[r2SCAN] a-SiO2/(Te,Al)O_x/a-HfO2 (Te:Al = 75:25 in the interlayer) (remark: a learned potential made the glass): V_t shift = -0.633 V, thickness increment Δt = 3.22 Å, energy difference ΔE per cation relative to the parent oxide crystal = -0.101 eV
[r2SCAN] InO_x-inserted amorphous SiO2/HfO2 (remark: a learned potential made the glass): V_t shift = -0.026 V, thickness increment Δt = 2.37 Å, energy difference ΔE per cation relative to the parent oxide crystal = 0.322 eV
[r2SCAN] amorphous SiO2/HfO2 with an oxide layer of Ta (remark: a learned potential made the glass): V_t shift = -0.119 V, thickness increment Δt = 3.31 Å, energy difference ΔE per cation relative to the parent oxide crystal = 0.171 eV
[r2SCAN] SmO_x-inserted amorphous SiO2/HfO2 (remark: a learned potential made the glass): V_t shift = -0.612 V, thickness increment Δt = 2.81 Å, energy difference ΔE per cation relative to the parent oxide crystal = -0.197 eV
[r2SCAN] a-SiO2/(Nb,U)O_x/a-HfO2 (Nb:U = 75:25 in the interlayer) (remark: a learned potential made the glass): V_t shift = -0.193 V, thickness increment Δt = 3.56 Å, energy difference ΔE per cation relative to the parent oxide crystal = 0.117 eV
[r2SCAN] a-SiO2/(Dy,Ce)O_x/a-HfO2 (Dy:Ce = 75:25 in the interlayer) (remark: a learned potential made the glass): V_t shift = -0.515 V, thickness increment Δt = 2.62 Å, energy difference ΔE per cation relative to the parent oxide crystal = 0.110 eV
[r2SCAN] a-SiO2/(Ba,Pr)O_x/a-HfO2 (Ba:Pr = 75:25 in the interlayer) (remark: a learned potential made the glass): V_t shift = -1.20 V, thickness increment Δt = 3.05 Å, energy difference ΔE per cation relative to the parent oxide crystal = -1.18 eV
[r2SCAN] a-SiO2/(B,Te)O_x/a-HfO2 (B:Te = 50:50 in the interlayer) (remark: a learned potential made the glass): V_t shift = -0.811 V, thickness increment Δt = 2.91 Å, energy difference ΔE per cation relative to the parent oxide crystal = -0.048 eV
[r2SCAN] a-SiO2/(Al,B)O_x/a-HfO2 (Al:B = 75:25 in the interlayer) (remark: a learned potential made the glass): V_t shift = 0.130 V, thickness increment Δt = 2.00 Å, energy difference ΔE per cation relative to the parent oxide crystal = 0.375 eV
[r2SCAN] TbO_x-inserted amorphous SiO2/HfO2 (remark: a learned potential made the glass): V_t shift = -0.387 V, thickness increment Δt = 2.63 Å, energy difference ΔE per cation relative to the parent oxide crystal = -0.078 eV
[r2SCAN] a-SiO2/(Li,Ba)O_x/a-HfO2 (Li:Ba = 75:25 in the interlayer) (remark: a learned potential made the glass): V_t shift = -1.08 V, thickness increment Δt = 1.47 Å, energy difference ΔE per cation relative to the parent oxide crystal = -0.984 eV
[r2SCAN] a-SiO2/(Sn,Sc)O_x/a-HfO2 (Sn:Sc = 75:25 in the interlayer) (remark: a learned potential made the glass): V_t shift = -0.063 V, thickness increment Δt = 2.64 Å, energy difference ΔE per cation relative to the parent oxide crystal = 0.592 eV
[r2SCAN] a-SiO2/(Ge,Ag)O_x/a-HfO2 (Ge:Ag = 75:25 in the interlayer) (remark: a learned potential made the glass): V_t shift = -0.447 V, thickness increment Δt = 2.49 Å, energy difference ΔE per cation relative to the parent oxide crystal = 0.193 eV
[r2SCAN] a-SiO2/(Al,Sr)O_x/a-HfO2 (Al:Sr = 50:50 in the interlayer) (remark: a learned potential made the glass): V_t shift = -0.576 V, thickness increment Δt = 2.22 Å, energy difference ΔE per cation relative to the parent oxide crystal = -0.547 eV
[r2SCAN] a-SiO2/(Ba,Sr)O_x/a-HfO2 (Ba:Sr = 75:25 in the interlayer) (remark: a learned potential made the glass): V_t shift = -1.37 V, thickness increment Δt = 2.96 Å, energy difference ΔE per cation relative to the parent oxide crystal = -1.36 eV
[r2SCAN] a-SiO2/(Ac,Ti)O_x/a-HfO2 (Ac:Ti = 75:25 in the interlayer) (remark: a learned potential made the glass): V_t shift = -0.487 V, thickness increment Δt = 3.11 Å, energy difference ΔE per cation relative to the parent oxide crystal = -0.650 eV
[r2SCAN] amorphous SiO2/HfO2 with an oxide layer of 50% Sr and 50% Tc (remark: a learned potential made the glass): V_t shift = -0.829 V, thickness increment Δt = 4.20 Å, energy difference ΔE per cation relative to the parent oxide crystal = -0.899 eV
[r2SCAN] amorphous SiO2/HfO2 with an oxide layer of 75% B and 25% Na (remark: a learned potential made the glass): V_t shift = -0.814 V, thickness increment Δt = 2.06 Å, energy difference ΔE per cation relative to the parent oxide crystal = -0.379 eV
[r2SCAN] a-SiO2/(Pr,Be)O_x/a-HfO2 (Pr:Be = 75:25 in the interlayer) (remark: a learned potential made the glass): V_t shift = -0.541 V, thickness increment Δt = 2.34 Å, energy difference ΔE per cation relative to the parent oxide crystal = -0.292 eV
[r2SCAN] a-SiO2/(Al,Sn)O_x/a-HfO2 (Al:Sn = 50:50 in the interlayer) (remark: a learned potential made the glass): V_t shift = 0.034 V, thickness increment Δt = 2.37 Å, energy difference ΔE per cation relative to the parent oxide crystal = 0.635 eV
[r2SCAN] a-SiO2/(Ti,Sn)O_x/a-HfO2 (Ti:Sn = 75:25 in the interlayer) (remark: a learned potential made the glass): V_t shift = -0.150 V, thickness increment Δt = 2.55 Å, energy difference ΔE per cation relative to the parent oxide crystal = 0.380 eV